Formula	Symmetry	Theory	Enthalpy of formation [eV atom⁻¹]
Sr7CuTa4V4O24	P1	r²SCAN+U	-3.08
cubic B3BrNa4O12Si3	#218	r²SCAN+rVV10	-2.65
PbMg2ZrO6	R3	r2SCAN meta-GGA	-2.55
rhombohedral Mn3NiO8Zn	#166	r²SCAN+U	-1.70